First-principles data

r2SCAN+rVV10 run on one adsorbed Ir atom on an Ag(111) substrate finished: distance to the nearest Ag atom (at the easiest hop's saddle) = 2.58 Å, height above the clean surface's outermost atom (at the easiest hop's saddle) = 1.87 Å, Bader charge (at the easiest hop's saddle) = -0.26 e, magnitude of its Hirshfeld spin moment (at the easiest hop's saddle) = 1.60 μB